{"formula": "CeSbTe", "sg": "P4/nmm", "xc": "WC", "net moment [μB per atom]": 0.20}
{"formula": "VMnCsCl₆(112̄0)", "sg": "P312", "case": "12.6 Å film", "xc": "r²SCAN", "net moment [μB per atom]": 0.78}
{"formula": "OsNaOCl₄", "sg": "C2/m", "xc": "r²SCAN+D3(BJ)", "remark": "doubtful", "net moment [μB per atom]": 0.14}
{"formula": "Pt₂FeTa", "sg": "I4/mmm", "xc": "rev-vdW-DF2", "net moment [μB per atom]": 0.53}
{"formula": "B2 UAs(110)", "case": "9.8 Å film", "xc": "HSE", "net moment [μB per atom]": 1.48}
{"formula": "Pt2Ni3", "sg": "I4/mmm", "case": "(110) surface, 5.7 Å film", "xc": "GGA-PBEsol", "net moment [μB per atom]": 0.55}
{"formula": "FeCo4", "sg": "R-3m", "case": "(0001) surface, 4.0 Å film", "xc": "PBEsol+SOC", "net moment [μB per atom]": 1.98}
{"formula": "V4Co3Pd3", "sg": "Pm", "xc": "AM05", "net moment [μB per atom]": 0.01}
{"formula": "CoTeO₃(001)", "sg": "Pnma", "case": "7.9 Å film", "xc": "HISS", "remark": "not the ground state", "net moment [μB per atom]": 0.60}
{"formula": "CuNi₅(101)", "sg": "P4/mmm", "case": "4.8 Å film", "xc": "HSE", "net moment [μB per atom]": 0.75}
{"formula": "Ga₄Co₅Fe(110)", "sg": "P4/mmm", "case": "8.0 Å film", "xc": "GGA-PBEsol", "net moment [μB per atom]": 0.51}
{"formula": "Hf4Fe", "sg": "I4/m", "case": "(100) surface, 3.8 Å film", "xc": "MGGAC", "net moment [μB per atom]": 0.29}
{"formula": "Al₄Co₅Fe(110)", "sg": "P4/mmm", "case": "4.0 Å film", "xc": "HSE", "net moment [μB per atom]": 1.18}
{"formula": "BiGd₂O₂(100)", "sg": "I4/mmm", "case": "7.7 Å film", "xc": "HSE", "net moment [μB per atom]": 2.82}
{"formula": "Nb2Fe", "sg": "I4/mcm", "case": "(100) surface, 6.0 Å film", "xc": "r²SCAN", "net moment [μB per atom]": 0.73}
{"formula": "BiMnCsCl₆(112̄0)", "sg": "P312", "case": "6.8 Å film", "xc": "HISS", "net moment [μB per atom]": 0.56}
{"formula": "Ga3Fe5N", "sg": "I4mm", "xc": "OFR2", "net moment [μB per atom]": 0.40}
{"formula": "CaCoF4", "sg": "I41/a", "xc": "LDA", "net moment [μB per atom]": 0.50}
{"formula": "FeCo6Pd2", "sg": "C2/m", "xc": "optB88-vdW", "net moment [μB per atom]": 1.49}
{"formula": "TaNiO₄(110)", "sg": "I4₁md", "case": "7.0 Å film", "xc": "HSE", "net moment [μB per atom]": 0.17}
{"formula": "AuPd₆Fe₂(001)", "sg": "Fmmm", "case": "11.7 Å film", "xc": "r²SCAN", "net moment [μB per atom]": 0.97}
{"formula": "RbTbS2", "sg": "R-3m", "xc": "HSE", "net moment [μB per atom]": 1.50}
{"formula": "AuRhFe₂(100)", "sg": "I4/mmm", "case": "3.8 Å film", "xc": "GGA-PBEsol", "net moment [μB per atom]": 1.71}
{"formula": "Zr3Mn3Ge2Si", "sg": "P-62m", "case": "(10-10) surface, 11.3 Å film", "xc": "GGA-PBEsol", "net moment [μB per atom]": 0.73}
{"formula": "NiCoIr₂", "case": "thin film exposing the (100) face, about 7 Å thick", "xc": "HSE", "net moment [μB per atom]": 0.93}
{"formula": "Ni₆PdCo₃(010)", "sg": "P2₁/m", "case": "5.2 Å film", "xc": "HISS", "net moment [μB per atom]": 1.22}
{"formula": "NiPtFe", "case": "thin film exposing the (100) face, about 8 Å thick (on the ordered crystal's own axes), with Co for the outermost Fe", "xc": "HSE", "net moment [μB per atom]": 1.35}
{"formula": "Mn4Fe2PtNi3", "sg": "P4mm", "case": "(110) surface, 4.0 Å film", "xc": "GGA-PBEsol", "net moment [μB per atom]": 2.31}
{"formula": "Al₂IrCr(110)", "sg": "Fm3̄m", "case": "8.5 Å film", "xc": "r²SCAN", "net moment [μB per atom]": 0.88}
{"formula": "V2Fe3Si", "sg": "P63/mmc", "xc": "GGA-PBEsol", "net moment [μB per atom]": 0.76}
{"formula": "Sn₂Gd(010)", "sg": "Cmcm", "case": "8.1 Å film", "xc": "GGA-PBEsol", "net moment [μB per atom]": 2.38}
{"formula": "rutile VO₂(001)", "sg": "P4₂/mnm", "case": "4.2 Å film", "xc": "LDA", "net moment [μB per atom]": 0.11}